{"formula": "In3GaP4", "sg": "No. 24", "case": "neutral In vacancy defect (VIn) (site 2 of 3), 32-site supercell", "xc": "HSEsol", "remark": "doubtful", "M_tot per cell [μB]": 0.236, "maximum local spin moment [μB]": 0.059}
{"formula": "Rb2PtH6", "sg": "No. 225", "case": "Sr substituting for Rb (SrRb), 1-in-16 replacement", "xc": "DFT (r2SCAN)", "remark": "doubtful: the moment doesn't fit the electron count, so bands are partly filled on this k-mesh", "M_tot per cell [μB]": 0.776, "maximum local spin moment [μB]": 0.026}
{"formula": "Rb2MgFeH6", "sg": "No. 164", "case": "neutral Fe interstitial (Fe_i), 60-site supercell", "xc": "r²SCAN+rVV10", "M_tot per cell [μB]": 4, "maximum local spin moment [μB]": 2.519}
{"formula": "HfTi2VO8", "sg": "No. 8", "case": "N substituting for O (N_O) (site 2 of 8), 1-in-32 replacement", "xc": "DFT (PBEsol)", "M_tot per cell [μB]": 3, "maximum local spin moment [μB]": 0.578}
{"formula": "KP2BiS6", "sg": "P21", "case": "neutral Bi vacancy, 40-atom cell", "xc": "mTASK", "M_tot per cell [μB]": 1, "maximum local spin moment [μB]": 0.318}
{"formula": "CsHF", "sg": "No. 12", "case": "neutral H vacancy defect (VH), 24-site supercell", "xc": "DFT (r2SCAN)", "M_tot per cell [μB]": 1, "maximum local spin moment [μB]": 0.035}
{"formula": "Rb2PtC4N4", "sg": "No. 15", "case": "B substituting for C (BC) (site 2 of 2), 1-in-16 replacement", "xc": "DFT (PBEsol)", "M_tot per cell [μB]": 1, "maximum local spin moment [μB]": 0.239}
{"formula": "CaCoF5", "sg": "No. 15", "case": "neutral Co interstitial (Co_i), 28-site supercell", "xc": "DFT (r2SCAN)", "remark": "not the ground state", "M_tot per cell [μB]": 17, "maximum local spin moment [μB]": 3.069}
{"formula": "NiTi2O5", "sg": "No. 63", "case": "neutral O vacancy defect (VO) (next to 2 Ni and 2 Ti), 48-site supercell", "xc": "r²SCAN+rVV10", "M_tot per cell [μB]": 10, "maximum local spin moment [μB]": 1.654}
{"formula": "Cu2MnGaSe4", "sg": "No. 121", "case": "Zn substituting for Ga (ZnGa), 1-in-4 replacement", "xc": "hybrid DFT (HSE06)", "M_tot per cell [μB]": 15, "maximum local spin moment [μB]": 4.279}
{"formula": "MgSc2MoO6", "sg": "No. 146", "case": "neutral O interstitial (O_i), 40-site supercell", "xc": "DFT (r2SCAN)", "M_tot per cell [μB]": 6, "maximum local spin moment [μB]": 1.155}
{"formula": "Ni3Sn-type Ni3In", "case": "Ag substituting for In (AgIn), 1-in-6 replacement", "xc": "OFR2", "remark": "doubtful", "M_tot per cell [μB]": 5.14}